With DFT (r2SCAN), we obtain for Mg incorporated on the Sc sublattice paired with N incorporated on the O sublattice in cubic scandium oxide (Ia$\bar{3}$) (most stable geometry for each charge state) (remark: the supercell may bias an open shell's anisotropy; not checked against measurements) a lowest principal elastic dipole moment at charge +2 and E$_F$ = E$_v$ (positive sign: defect expands the lattice) of 0.6 eV, a second-largest principal value of the elastic dipole tensor P$_{ij}$ at q = +2 with the Fermi level at the valence band edge (positive sign for expansion) of 7.5 eV and a largest elastic dipole eigenvalue at charge +2, Fermi energy at the valence-band maximum (positive if the lattice expands) of 9.3 eV.
With DD-r²SCAN, we obtain for Si incorporated on the Al sublattice paired with Y incorporated on the Al sublattice in wurtzite aluminum nitride (most stable geometry for each charge state) (remark: not checked against measurements) a lowest principal elastic dipole moment at charge +1 and E$_F$ = E$_v$ (positive sign: defect expands the lattice) of 9.4 eV, a second-largest principal value of the elastic dipole tensor P$_{ij}$ at q = +1 with the Fermi level at the valence band edge (positive sign for expansion) of 13.1 eV and a largest elastic dipole eigenvalue at charge +1, Fermi energy at the valence-band maximum (positive if the lattice expands) of 14.4 eV.
Calculations on Al incorporated on the Zr sublattice paired with Al incorporated on the Zr sublattice in baddeleyite (zirconia) (most stable geometry for each charge state) with DFT (r2SCAN) (remark: not checked against measurements) yield a lowest principal elastic dipole moment at charge -2 and E$_F$ = E$_v$ (positive sign: defect expands the lattice) of -21.9 eV, a second-largest principal value of the elastic dipole tensor P$_{ij}$ at q = -2 with the Fermi level at the valence band edge (positive sign for expansion) of -5.1 eV and a largest elastic dipole eigenvalue at charge -2, Fermi energy at the valence-band maximum (positive if the lattice expands) of -2.2 eV.
Calculations on Be on Ga's site next to O on As's site in zinc-blende GaAs (F-43m) (in its lowest form at each charge) with hybrid DFT (HSE06) yield a lowest eigenvalue of the elastic dipole tensor in charge state 0 (positive for lattice expansion) of -16.0 eV, an intermediate eigenvalue of the elastic dipole tensor in charge state 0 (positive for lattice expansion) of -16.0 eV and a largest principal value of the elastic dipole tensor in charge state 0 (positive for lattice expansion) of -2.5 eV.
Calculations on N incorporated on the O sublattice paired with N incorporated on the O sublattice in monoclinic hafnium oxide (P2$_1$/c) (most stable geometry for each charge state) with DFT (r2SCAN) (remark: not checked against measurements) yield a lowest principal elastic dipole moment at charge +4 and E$_F$ = E$_v$ (positive sign: defect expands the lattice) of 2.5 eV, a second-largest principal value of the elastic dipole tensor P$_{ij}$ at q = +4 with the Fermi level at the valence band edge (positive sign for expansion) of 12.6 eV and a largest elastic dipole eigenvalue at charge +4, Fermi energy at the valence-band maximum (positive if the lattice expands) of 18.6 eV.
With hybrid DFT (HSE06), we obtain for Ti incorporated on the Al sublattice in rhombohedral lanthanum aluminate (most stable geometry for each charge state) (remark: rough, as the host's stress is far from linear; not checked against measurements) a lowest principal elastic dipole moment at charge +1 and E$_F$ = E$_v$ (positive sign: defect expands the lattice) of 6.3 eV, a second-largest principal value of the elastic dipole tensor P$_{ij}$ at q = +1 with the Fermi level at the valence band edge (positive sign for expansion) of 6.9 eV and a largest elastic dipole eigenvalue at charge +1, Fermi energy at the valence-band maximum (positive if the lattice expands) of 6.9 eV.
With DD-r²SCAN, we obtain for substitutional Pt paired with substitutional Se in diamond cubic silicon (most stable geometry for each charge state) (remark: the spin is unsure) a lowest eigenvalue of the elastic dipole tensor in charge state 0 (positive for lattice expansion) of -9.3 eV, an intermediate eigenvalue of the elastic dipole tensor in charge state 0 (positive for lattice expansion) of 5.8 eV and a largest principal value of the elastic dipole tensor in charge state 0 (positive for lattice expansion) of 7.4 eV.
With DFT (r2SCAN), we obtain for Be incorporated on the Ga sublattice paired with Zr incorporated on the Ga sublattice in beta-gallium oxide (C2/m) (most stable geometry for each charge state) (remark: the supercell may bias an open shell's anisotropy; not checked against measurements) a lowest principal elastic dipole moment at charge +1 and E$_F$ = E$_v$ (positive sign: defect expands the lattice) of 0.5 eV, a second-largest principal value of the elastic dipole tensor P$_{ij}$ at q = +1 with the Fermi level at the valence band edge (positive sign for expansion) of 1.5 eV and a largest elastic dipole eigenvalue at charge +1, Fermi energy at the valence-band maximum (positive if the lattice expands) of 2.8 eV.
With hybrid DFT (HSE06), we obtain for Te incorporated on the O sublattice in B4 zinc oxide (most stable geometry for each charge state) (remark: not checked against measurements) a lowest principal elastic dipole moment at charge +1 and E$_F$ = E$_v$ (positive sign: defect expands the lattice) of 16.4 eV, a second-largest principal value of the elastic dipole tensor P$_{ij}$ at q = +1 with the Fermi level at the valence band edge (positive sign for expansion) of 22.5 eV and a largest elastic dipole eigenvalue at charge +1, Fermi energy at the valence-band maximum (positive if the lattice expands) of 22.5 eV.
Calculations on Ti on Si's site next to interstitial N in 4H-SiC (P63mc) (in its lowest form at each charge) with DFT (r2SCAN) (remark: not checked against measurements) yield a lowest principal elastic dipole moment at charge -1 and E$_F$ = E$_v$ (positive sign: defect expands the lattice) of 11.4 eV, a second-largest principal value of the elastic dipole tensor P$_{ij}$ at q = -1 with the Fermi level at the valence band edge (positive sign for expansion) of 18.4 eV and a largest elastic dipole eigenvalue at charge -1, Fermi energy at the valence-band maximum (positive if the lattice expands) of 41.7 eV.
With DD-r²SCAN, we obtain for Hf incorporated on the Al sublattice paired with an O vacancy in θ-alumina (C2/m) (most stable geometry for each charge state) (remark: not checked against measurements) a lowest principal elastic dipole moment at charge +1 and E$_F$ = E$_v$ (positive sign: defect expands the lattice) of 8.5 eV, a second-largest principal value of the elastic dipole tensor P$_{ij}$ at q = +1 with the Fermi level at the valence band edge (positive sign for expansion) of 10.8 eV and a largest elastic dipole eigenvalue at charge +1, Fermi energy at the valence-band maximum (positive if the lattice expands) of 11.2 eV.
Calculations on In on Ga's site next to interstitial H in wurtzite GaN (P63mc) (in its lowest form at each charge) with DFT (r2SCAN) (remark: not checked against measurements) yield a lowest principal elastic dipole moment at charge +1 and E$_F$ = E$_v$ (positive sign: defect expands the lattice) of 10.4 eV, a second-largest principal value of the elastic dipole tensor P$_{ij}$ at q = +1 with the Fermi level at the valence band edge (positive sign for expansion) of 13.7 eV and a largest elastic dipole eigenvalue at charge +1, Fermi energy at the valence-band maximum (positive if the lattice expands) of 16.3 eV.
Calculations on a Ca vacancy paired with interstitial F in cubic calcium fluoride (most stable geometry for each charge state) with DFT (r2SCAN) (remark: not checked against measurements) yield a lowest principal elastic dipole moment at charge -1 and E$_F$ = E$_v$ (positive sign: defect expands the lattice) of 5.4 eV, a second-largest principal value of the elastic dipole tensor P$_{ij}$ at q = -1 with the Fermi level at the valence band edge (positive sign for expansion) of 9.0 eV and a largest elastic dipole eigenvalue at charge -1, Fermi energy at the valence-band maximum (positive if the lattice expands) of 9.0 eV.
Calculations on B on Si's site next to N on O's site in α-quartz SiO2 (P3221) (in its lowest form at each charge) with DFT (r2SCAN) (remark: the supercell may bias an open shell's anisotropy; not checked against measurements) yield a lowest principal elastic dipole moment at charge -1 and E$_F$ = E$_v$ (positive sign: defect expands the lattice) of -4.3 eV, a second-largest principal value of the elastic dipole tensor P$_{ij}$ at q = -1 with the Fermi level at the valence band edge (positive sign for expansion) of -3.1 eV and a largest elastic dipole eigenvalue at charge -1, Fermi energy at the valence-band maximum (positive if the lattice expands) of -0.3 eV.
Calculations on an Ag-vacancy complex in face-centered cubic platinum (in the energetically most favorable arrangement on its migration route) with DFT (PBEsol) (remark: a rival form or path lies close; this method missed its lab check) yield a lowest principal value of the force dipole tensor (positive when it dilates the crystal) of -10.4 eV, a middle principal value of the elastic dipole tensor P$_{ij}$ (positive = expands the crystal) of -9.4 eV and a maximum eigenvalue of the elastic dipole tensor P$_{ij}$ (positive = expansive) of -8.9 eV.
Calculations on substitutional Be paired with substitutional Si in cubic diamond (carbon) (most stable geometry for each charge state) with DFT (r2SCAN) yield a lowest eigenvalue of the elastic dipole tensor in charge state 0 (positive for lattice expansion) of 0.7 eV, an intermediate eigenvalue of the elastic dipole tensor in charge state 0 (positive for lattice expansion) of 37.3 eV and a largest principal value of the elastic dipole tensor in charge state 0 (positive for lattice expansion) of 37.3 eV.
Calculations on a Sn-vacancy complex in face-centered cubic gold (in the energetically most favorable arrangement on its migration route) with DFT (PBEsol) (remark: a rival form or path lies close; this method missed its lab check) yield a lowest principal value of the force dipole tensor (positive when it dilates the crystal) of -3.6 eV, a middle principal value of the elastic dipole tensor P$_{ij}$ (positive = expands the crystal) of -2.9 eV and a maximum eigenvalue of the elastic dipole tensor P$_{ij}$ (positive = expansive) of -2.8 eV.
With DD-r²SCAN, we obtain for Al on In's site next to W on In's site in bixbyite In2O3 (Ia-3) (in its lowest form at each charge) (remark: not checked against measurements) a lowest principal elastic dipole moment at charge +3 and E$_F$ = E$_v$ (positive sign: defect expands the lattice) of -12.6 eV, a second-largest principal value of the elastic dipole tensor P$_{ij}$ at q = +3 with the Fermi level at the valence band edge (positive sign for expansion) of -11.4 eV and a largest elastic dipole eigenvalue at charge +3, Fermi energy at the valence-band maximum (positive if the lattice expands) of -10.9 eV.
With DFT (PBEsol), we obtain for interstitial Br in alpha-quartz GeO2 (P3121) (in the lowest form on its migration path) (remark: a rival form or path lies close; not checked against measurements) a lowest principal elastic dipole moment at charge -1 and E$_F$ = E$_v$ (positive sign: defect expands the lattice) of 6.8 eV, a second-largest principal value of the elastic dipole tensor P$_{ij}$ at q = -1 with the Fermi level at the valence band edge (positive sign for expansion) of 8.3 eV and a largest elastic dipole eigenvalue at charge -1, Fermi energy at the valence-band maximum (positive if the lattice expands) of 12.0 eV.
Calculations on substitutional Ga paired with H in an interstitial position in germanium-I (most stable geometry for each charge state) with DFT (r2SCAN) yield a lowest eigenvalue of the elastic dipole tensor in charge state 0 (positive for lattice expansion) of 4.0 eV, an intermediate eigenvalue of the elastic dipole tensor in charge state 0 (positive for lattice expansion) of 4.0 eV and a largest principal value of the elastic dipole tensor in charge state 0 (positive for lattice expansion) of 6.7 eV.
Calculations on Ga in an interstitial position in zircon (ZrSiO$_4$) (in the energetically most favorable arrangement on its migration route) with DFT (r2SCAN) (remark: not checked against measurements) yield a lowest principal elastic dipole moment at charge +3 and E$_F$ = E$_v$ (positive sign: defect expands the lattice) of 11.7 eV, a second-largest principal value of the elastic dipole tensor P$_{ij}$ at q = +3 with the Fermi level at the valence band edge (positive sign for expansion) of 12.0 eV and a largest elastic dipole eigenvalue at charge +3, Fermi energy at the valence-band maximum (positive if the lattice expands) of 21.9 eV.
With hybrid DFT (HSE06), we obtain for Au in an interstitial position in anatase (titanium dioxide) (in the energetically most favorable arrangement on its migration route) (remark: not checked against measurements) a lowest principal elastic dipole moment at charge +3 and E$_F$ = E$_v$ (positive sign: defect expands the lattice) of 15.6 eV, a second-largest principal value of the elastic dipole tensor P$_{ij}$ at q = +3 with the Fermi level at the valence band edge (positive sign for expansion) of 22.9 eV and a largest elastic dipole eigenvalue at charge +3, Fermi energy at the valence-band maximum (positive if the lattice expands) of 22.9 eV.
With hybrid DFT (HSE06), we obtain for Cd incorporated on the Sn sublattice in rutile tin dioxide (P4$_2$/mnm) (most stable geometry for each charge state) (remark: the supercell may bias an open shell's anisotropy; not checked against measurements) a lowest eigenvalue of the elastic dipole tensor in charge state 0 (positive for lattice expansion) of 4.3 eV, an intermediate eigenvalue of the elastic dipole tensor in charge state 0 (positive for lattice expansion) of 4.9 eV and a largest principal value of the elastic dipole tensor in charge state 0 (positive for lattice expansion) of 7.7 eV.
Calculations on a vacancy of Zn next to a vacancy of Zn in zinc-blende ZnSe (F-43m) (in its lowest form at each charge) with DD-r²SCAN (remark: the pair may not be bound; not checked against measurements) yield a lowest principal elastic dipole moment at charge -3 and E$_F$ = E$_v$ (positive sign: defect expands the lattice) of -10.2 eV, a second-largest principal value of the elastic dipole tensor P$_{ij}$ at q = -3 with the Fermi level at the valence band edge (positive sign for expansion) of -7.5 eV and a largest elastic dipole eigenvalue at charge -3, Fermi energy at the valence-band maximum (positive if the lattice expands) of -6.4 eV.
With hybrid DFT (HSE06), we obtain for N on S's site next to a vacancy of S in zinc-blende ZnS (F-43m) (in the lowest form on its migration path) (remark: not checked against measurements) a lowest principal elastic dipole moment at charge +1 and E$_F$ = E$_v$ (positive sign: defect expands the lattice) of -1.6 eV, a second-largest principal value of the elastic dipole tensor P$_{ij}$ at q = +1 with the Fermi level at the valence band edge (positive sign for expansion) of -1.6 eV and a largest elastic dipole eigenvalue at charge +1, Fermi energy at the valence-band maximum (positive if the lattice expands) of 0.8 eV.
With DD-r²SCAN, we obtain for Mg incorporated on the Hf sublattice paired with Si incorporated on the Hf sublattice in HZO (HfZrO$_4$) (Pc) (atomically ordered alloy, global-minimum geometry for each charge state q) (remark: not checked against measurements) a lowest principal elastic dipole moment at charge -2 and E$_F$ = E$_v$ (positive sign: defect expands the lattice) of 5.0 eV, a second-largest principal value of the elastic dipole tensor P$_{ij}$ at q = -2 with the Fermi level at the valence band edge (positive sign for expansion) of 8.4 eV and a largest elastic dipole eigenvalue at charge -2, Fermi energy at the valence-band maximum (positive if the lattice expands) of 17.6 eV.
Calculations on Al incorporated on the Si sublattice paired with B incorporated on the Si sublattice in β-silicon nitride (most stable geometry for each charge state) with DFT (r2SCAN) (remark: the pair may not be bound; not checked against measurements) yield a lowest principal elastic dipole moment at charge -2 and E$_F$ = E$_v$ (positive sign: defect expands the lattice) of -5.2 eV, a second-largest principal value of the elastic dipole tensor P$_{ij}$ at q = -2 with the Fermi level at the valence band edge (positive sign for expansion) of -2.0 eV and a largest elastic dipole eigenvalue at charge -2, Fermi energy at the valence-band maximum (positive if the lattice expands) of -1.0 eV.
Calculations on a Pd-vacancy complex in hcp cobalt (in the energetically most favorable arrangement on its migration route) with DFT (PBEsol) (remark: a rival form or path lies close; the same calculation in RPBE missed its lab check) yield a lowest principal value of the force dipole tensor (positive when it dilates the crystal) of 0.1 eV, a middle principal value of the elastic dipole tensor P$_{ij}$ (positive = expands the crystal) of 2.0 eV and a maximum eigenvalue of the elastic dipole tensor P$_{ij}$ (positive = expansive) of 4.5 eV.
With hybrid DFT (HSE06), we obtain for Zr incorporated on the In sublattice paired with an In vacancy in zinc blende indium phosphide (F$\bar{4}$3m) (in the energetically most favorable arrangement on its migration route) (remark: the same calculation in r2SCAN missed its lab check) a lowest principal elastic dipole moment at charge -2 and E$_F$ = E$_v$ (positive sign: defect expands the lattice) of -7.7 eV, a second-largest principal value of the elastic dipole tensor P$_{ij}$ at q = -2 with the Fermi level at the valence band edge (positive sign for expansion) of -6.9 eV and a largest elastic dipole eigenvalue at charge -2, Fermi energy at the valence-band maximum (positive if the lattice expands) of -6.2 eV.
With hybrid DFT (HSE06), we obtain for Al incorporated on the Si sublattice paired with O on the N site in sinoite (disilicon dinitride oxide) (most stable geometry for each charge state) (remark: the supercell may bias an open shell's anisotropy; not checked against measurements) a lowest principal elastic dipole moment at charge +1 and E$_F$ = E$_v$ (positive sign: defect expands the lattice) of -0.8 eV, a second-largest principal value of the elastic dipole tensor P$_{ij}$ at q = +1 with the Fermi level at the valence band edge (positive sign for expansion) of 1.4 eV and a largest elastic dipole eigenvalue at charge +1, Fermi energy at the valence-band maximum (positive if the lattice expands) of 4.3 eV.
Calculations on Ru incorporated on the Ga sublattice in zinc blende gallium phosphide (F$\bar{4}$3m) (most stable geometry for each charge state) with DFT (r2SCAN) (remark: not checked against measurements) yield a lowest eigenvalue of the elastic dipole tensor in charge state 0 (positive for lattice expansion) of -4.6 eV, an intermediate eigenvalue of the elastic dipole tensor in charge state 0 (positive for lattice expansion) of -4.2 eV and a largest principal value of the elastic dipole tensor in charge state 0 (positive for lattice expansion) of 2.0 eV.